First-principles data

HSE06 predicts that LaSr₂LiSe₄ (P2/m, monoclinic) has a lowest zone-center optical phonon frequency (negative if imaginary) of -67.28 1/cm.
PBEsol gives ordered Mg₀.₄Zn₀.₆Se (I-4m2, tetragonal) a CBM effective mass of 0.13 m_0.